Simulation summary

LaCo$_{2}$Ga$_{9}$ (P6/mmm, no. 191); r2SCAN; elastic shear modulus: 41.0 GPa; Young's modulus (Y): 108 GPa; Poisson's ratio σ: 0.32; density: 7.26 g/cm3; bulk modulus: 96.6 GPa; universal anisotropy factor A$_{U}$: 0.64
SrCa$_{2}$Ni$_{9}$ (R-3m, no. 166); r2SCAN; elastic shear modulus: 50.2 GPa; Young's modulus (Y): 131 GPa; Poisson's ratio σ: 0.30; density: 6.62 g/cm3; bulk modulus: 111 GPa; universal anisotropy factor A$_{U}$: 0.32
YSc$_{2}$HfRh$_{4}$ (R-3m, no. 166); r2SCAN; elastic shear modulus: 27.7 GPa; Young's modulus (Y): 78.2 GPa; Poisson's ratio σ: 0.41; density: 9.05 g/cm3; bulk modulus: 145 GPa; universal anisotropy factor A$_{U}$: 3.2
CsMoO(P$_{2}$O$_{7}$) (P2$_{1}$/c, no. 14); r2SCAN+U; elastic shear modulus: 22.7 GPa; Young's modulus (Y): 56.8 GPa; Poisson's ratio σ: 0.25; density: 3.76 g/cm3; bulk modulus: 37.0 GPa; universal anisotropy factor A$_{U}$: 0.85